{"formula": "Li₆TaNb₄VCo₆Al₆", "sg": "#1", "xc": "HSE06", "energy of mixing from Li3TaNb2Co3Al3 and Li3Nb2VCo3Al3 in the Cc structure [meV/atom]": 1.397}